First-principles data

Formula  Space group  Case  Theory  Remark  Density of states within about 0.2 eV of the Fermi level [states/eV per atom]
ZrTi2N3  No. 164  (10-10) surface, 10.7 Å film  DFT (PBE)  -  0.480
cubic palladium diselenide  -  (001) surface, 6.2 Å film  DFT (PBEsol)  doubtful  0.263
rhombohedral antimony  -  (11-20) surface, 10.9 Å film  optB88-vdW  -  0.098
millerite (nickel(II) sulfide)  -  (11-20) surface, 9.4 Å film  DFT (PBEsol)  -  0.475